First-principles data

1. Ni5Al2 (space group Cccm): r2SCAN N_3d(EF) of Ni in states/(eV·Ni atom) 0.58, N_3p(EF) of Al in states/(eV·Al atom) 0.15